Au₃InBi [P2/m], under biaxial strain of -3% in the (001) plane, other dimensions fixed
functional: DFT-PBEsol
average in-plane stress (tensile positive): -6.986 GPa

Rb₃NiV₂O₈ [P3̄m1]
functional: PBE+U
total magnetic moment per atom: 0.16 μ_B/atom

Al2CH2 [I-4m2]
functional: DFT-PBEsol
calculated energy band gap: 1.44 eV

Hf6NbC4N3 [R3m], -1% biaxial strain in the (11-20) plane
functional: DFT (r2SCAN)
length of lattice vector c: 54.71 Å
density ρ: 12.57 g cm⁻³
mean nearest-neighbour distance: 2.244 Å
shortest center-to-vertex distance in the Hf coordination polyhedron: 2.193 Å
maximum distance from Hf to its first-shell neighbors: 2.344 Å
strain component in the direction normal to (112̄0): 0.565 %